Simulation summary

- tetragonal ordered Hg₀.₅Zn₀.₅Te (space group #115), under biaxial strain of +1.5% in the (001) plane: GGA-PBEsol lowest zone-centre optic mode frequency (negative when imaginary) 35.23 cm^-1, direction-averaged lattice contribution to the thermal conductivity at room temperature 2.490 W/m-K, lattice thermal conductivity perpendicular to the c axis at room temperature 2.801 W/m-K, κ_L along the c axis at room temperature 1.866 W/m-K, lattice thermal conductivity (κ_xx + κ_yy + κ_zz)/3 at room temperature with one isotope per element 2.512 W/m-K
- orthorhombic TlCsGeCl₅Br (space group #44): r²SCAN lowest zone-centre optic mode frequency (negative when imaginary) 12.31 cm^-1
- Al4CN2O (space group I-42m), at 3 GPa: r²SCAN lowest zone-centre optic mode frequency (negative when imaginary) 319.4 cm^-1, direction-averaged lattice contribution to the thermal conductivity at room temperature 106.8 W/m-K, lattice thermal conductivity perpendicular to the c axis at room temperature 107.8 W/m-K, κ_L along the c axis at room temperature 104.8 W/m-K, lattice thermal conductivity (κ_xx + κ_yy + κ_zz)/3 at room temperature with one isotope per element 107.0 W/m-K
- alpha-ThSi2-type lanthanum digermanide (space group #141): DFT-LDA lowest zone-centre optic mode frequency (negative when imaginary) 60.70 cm^-1
- triclinic AgCuSrSiSSe₃ (space group #1): GGA-PBEsol lowest zone-centre optic mode frequency (negative when imaginary) 22.40 cm^-1
- tetragonal SnCSi₆ (space group #111): DFT-LDA lowest zone-centre optic mode frequency (negative when imaginary) 65.49 cm^-1
- orthorhombic AlSc₂YN₄ (space group #47): GGA-PBEsol lowest zone-centre optic mode frequency (negative when imaginary) -156.9 cm^-1
- monoclinic ordered In₀.₂₅Al₀.₇₅As₀.₂₅Sb₀.₇₅ (space group #8), under an applied pressure of 2 GPa: r²SCAN lowest zone-centre optic mode frequency (negative when imaginary) 38.98 cm^-1
- SrRu2GeAs (space group I4mm): PET-OMat-S (machine-learned potential) lowest zone-centre optic mode frequency (negative when imaginary) 107.2 cm^-1
- tetragonal In₂CaSe₄ (space group #97): r2SCAN+D3(BJ)-ATM lowest zone-centre optic mode frequency (negative when imaginary) 24.86 cm^-1, mean electronic dielectric constant ε_∞ 6.702, directionally averaged long-wavelength refractive index 2.589, birefringence (n_e − n_o) 0.372
- trigonal RuSrTeO₆ (space group #149), -2.4% axial strain in the [0001] direction: HSE lowest zone-centre optic mode frequency (negative when imaginary) 128.3 cm^-1
- α-BiB3O6 (space group C2): PET-OMAD-S (machine-learned potential) lowest zone-centre optic mode frequency (negative when imaginary) 127.2 cm^-1
- MoNi3Al2 (space group P4/mmm): r²SCAN lowest zone-centre optic mode frequency (negative when imaginary) 131.8 cm^-1
- In4AlPAs4 (space group R3m), -1% uniaxial strain along [11-20]: PET-OMat-S (machine-learned potential) lowest zone-centre optic mode frequency (negative when imaginary) 33.47 cm^-1
- monoclinic CdPb₃Se₄ (space group #12): r²SCAN lowest zone-centre optic mode frequency (negative when imaginary) 44.78 cm^-1
- trigonal Nb₂TiCN₂ (space group #156): PET-OMat-S (machine-learned potential) lowest zone-centre optic mode frequency (negative when imaginary) 134.4 cm^-1